DFT results

Formula	Case	Method	Remark	ICOHP(H-O), mean for added H bonded to 1 O [eV]	Mean ICOBI per H–O bond, added H with 1 O neighbors
hydroxylated MgO(111), with 13.1 bridging OH per nm², after adsorbing 1.1 HCl per nm²	0.92 nm² cell	r²SCAN+rVV10	from a provisional projection	-9.18	0.75